Computed values

Formula & Symmetry & System & Method & Remark & Result \\
\hline
Ga3AlP4 & P-43m & F on P's site, an ordered alloy & r2SCAN with HSE06 band edges & - & ε(2+/0) − E$_v$ 0.95 eV; E$_c$ − ε(2+/0) 1.34 eV \\
interstitial W atom in hydrogenated amorphous carbon (a-C:H) containing 36 at.% H & - & most stable site in each amorphous cell, cell-averaged & r²SCAN & not checked against measurements; the glass is a bond-switching model; an electronic state is unsure; inside a band & ε(2+/1+) − E$_v$ -1.13 eV \\
Sc_S defect in a free-standing 2H-WS$_2$ monolayer & - & - & r2SCAN+rVV10 & such values missed their lab check & ε(1+/0) − E$_v$ 0.34 eV; donor ionization energy (1+/0) 1.63 eV; charge-state transition energy E(+1/0) on the absolute vacuum scale -5.61 eV; acceptor ionization energy (0/1-) 1.57 eV; E$_c$ − ε(0/1-) 0.40 eV; charge-state transition energy E(0/-1) on the absolute vacuum scale -4.38 eV \\
hexagonal La2O3 & P-3m1 & Sr on La's site & HSE06 & r2SCAN misplaces the host's 4f levels; the host's gap may be too narrow; not checked against measurements & ε(2+/1+) − E$_v$ 0.34 eV; E$_c$ − ε(2+/1+) 4.89 eV \\
wurtzite ZnO & P63mc & Cu on Zn's site next to S on O's site, in its lowest form at each charge & r²SCAN & its two charges lie on unlike sites or axes; one charge would lose its carrier to a band; not checked against measurements & ε(2+/1+) − E$_v$ -1.06 eV; pressure coefficient of ε(+2/+1) − E$_V$ -63 meV/GPa; pressure dependence of the (+2/+1) level depth below E$_C$, d(E$_C$ − E$_T$)/dP 73 meV/GPa \\
triclinic ordered GeSe$_{0.75}$S$_{0.25}$ & P-1, No. 2 & $\mathrm{As_{S}}$, ordered alloy & DD-RSH-CAM & may be too deep; this method missed its lab check & acceptor ionization energy (0/1-) 0.20 eV \\
alpha-Al2O3 & R-3c & Au on Al's site, net spin 1 μB at charge -1 and 0 μB at charge -2 & HISS & this method missed its lab check & ε(1-/2-) − E$_v$ 4.78 eV; E$_c$ − ε(1-/2-) 4.67 eV \\
cubic C & Fd-3m, No. 227 & $\mathrm{Sn_{C}}$-$\mathrm{V_{C}}$ associate, total magnetic moment 1 μB for q = -1 and 0 μB for q = -2 & r²SCAN & this method missed its lab check & ε(1-/2-) − E$_v$ 2.71 eV; E$_c$ − ε(1-/2-) 1.64 eV \\
hafnon (HfSiO$_4$) & - & $\mathrm{Pd_{i}}$ & G₀W₀@r2SCAN + r2SCAN relaxation energies & a lower state may be missing; less sure for a partly filled d or f shell; an unsure finite-size correction; the host's gap may be too narrow; not converged with the cell's size; not checked against measurements & ε(4+/3+) − E$_v$ 0.73 eV; ε(3+/2+) − E$_v$ 1.50 eV \\
α-quartz SiO2 & P3221 & C on Si's site next to Ge on Si's site, net spin 0 μB at charge 0 and 1 μB at charge -1 & r²SCAN & one charge is never the lowest (negative U); this method missed its lab check & acceptor ionization energy (0/1-) 5.68 eV; E$_c$ − ε(0/1-) 0.93 eV \\
bixbyite In2O3 & Ia-3 & As on O's site, net spin 1 μB at charge +4 and 0 μB at charge +3 & HISS & it has rearranged away from the named sites; one charge is never the lowest (negative U); this method missed its lab check & ε(4+/3+) − E$_v$ 1.90 eV; E$_c$ − ε(4+/3+) 1.65 eV \\
ZrSiO4 & I41/amd & P on O's site & G₀W₀@r2SCAN + r2SCAN relaxation energies & an unsure finite-size correction; the host's gap may be too narrow; not converged with the cell's size; not checked against measurements & ε(5+/3+) − E$_v$ 2.81 eV; ε(3+/1+) − E$_v$ 3.13 eV \\
an extra Au atom in amorphous Al2O3 & - & mean over cells' lowest sites & HSE06 on r2SCAN geometries & not checked against measurements; a learned potential made the glass & ε(3+/2+) − E$_v$ 0.97 eV; ε(2+/1+) − E$_v$ 0.97 eV; ε(1+/1-) − E$_v$ 3.19 eV \\
4H-SiC & - & gallium-on-silicon substitution paired with a vanadium-on-silicon substitution, Si(h) and Si(k) sites, total magnetization 1 μ_B (q = -1) and 2 μ_B (q = -2) & DD-r2SCAN & the pair isn't bound at some charges & ε(1-/2-) − E$_v$ 2.65 eV; E$_c$ − ε(1-/2-) 0.85 eV \\
zincblende AlP & F-43m, No. 216 & $\mathrm{Pt_{i}}$ & HSE06 & a lower state may be missing; spin-orbit coupling matters here, and is left out; less sure for a partly filled d or f shell; this method missed its lab check & ε(1+/0) − E$_v$ 0.50 eV; donor ionization energy (1+/0) 1.78 eV \\
an extra W atom in porous organosilicate glass (SiCOH) with two methyl groups to three Si & - & mean over cells' lowest sites & PBEsol on r2SCAN geometries & not checked against measurements; the glass is a bond-switching model & ε(2+/1+) − E$_v$ 1.17 eV \\